Simulation summary

formula, symmetry, system, theory, result
tetragonal CoPd₃, "P4/mmm, no. 123", "(001) plane strained biaxially by +2%, remaining dimensions unchanged", MEAM (force field), E(ε) − E(0) 16.41 meV per atom; avg. in-plane stress (+ = tension) 8.979 GPa
rhombohedral Na₂TaBiO₆, "R3, no. 146", under biaxial strain of +1.6% in the (0001) plane, r2SCAN, E(ε) − E(0) 4.671 meV per atom; avg. in-plane stress (+ = tension) 3.882 GPa
Cs3Bi2Br9, P-3m1, -3% biaxial strain in the (0001) plane, rev-vdW-DF2, E(ε) − E(0) 6.638 meV per atom; avg. in-plane stress (+ = tension) -0.980 GPa
Ba2ZrTiN4, P4mm, "+2.4% biaxial strain in the (001) plane, other dimensions held", r2SCAN, E(ε) − E(0) 17.20 meV per atom; avg. in-plane stress (+ = tension) 6.357 GPa
rhombohedral Cd₅S₂Se₃, "R3m, no. 160", under biaxial strain of -0.5% in the (0001) plane, Stillinger-Weber (force field), E(ε) − E(0) 0.522 meV per atom; avg. in-plane stress (+ = tension) -0.580 GPa
orthorhombic GaAl₄N₅, "Immm, no. 71", +3% strain applied along the [010] axis, PET-OMat-S (machine-learned potential), E(ε) − E(0) 6.365 meV per atom; uniaxial stress σ (positive in tension) 7.491 GPa
rhombohedral LuCuO₂, "R3̄m, no. 166", under biaxial strain of +1% in the (101̄0) plane, r²SCAN+D3(BJ)-ATM, E(ε) − E(0) 2.607 meV per atom; avg. in-plane stress (+ = tension) 2.879 GPa
monoclinic AgPbBr₃, "Pm, no. 6", under biaxial strain of -1.2% in the (001) plane, r2SCAN, E(ε) − E(0) 0.861 meV per atom; avg. in-plane stress (+ = tension) -0.339 GPa
rhombohedral Ba₃Sc₄O₉, "R3̄, no. 148", "(112̄0) plane strained biaxially by +4.5%, remaining dimensions unchanged", r²SCAN+rVV10, E(ε) − E(0) 53.38 meV per atom; avg. in-plane stress (+ = tension) 12.01 GPa
geikielite (MgTiO₃), "R3̄, no. 148", under biaxial strain of +2% in the (112̄0) plane, rigid-ion Morse (force field), E(ε) − E(0) 7.682 meV per atom; avg. in-plane stress (+ = tension) 5.618 GPa
trigonal Mg₂SeTe, "P3m1, no. 156", under biaxial strain of -1% in the (0001) plane, BLYP+D3(BJ), E(ε) − E(0) 1.444 meV per atom; avg. in-plane stress (+ = tension) -0.801 GPa
orthorhombic MgPt₅, "Cmmm, no. 65", +1.5% strain applied along the [100] axis, PET-OMAD-S (machine-learned potential), E(ε) − E(0) 1.705 meV per atom; uniaxial stress σ (positive in tension) 2.455 GPa